r2SCAN+rVV10 with HSE06 band edges predicts that orthorhombic La2TiO5(100) with a cubic KMgF3(110) overlayer, lattice match 3 has a valence band step from La2TiO5 to KMgF3 of -3.11 eV and a conduction band step from La2TiO5 to KMgF3 of 1.60 eV. r²SCAN predicts that monoclinic ordered Ge0.25Si0.75O2 (C2) has an atomic volume of 14.3 A^3/atom.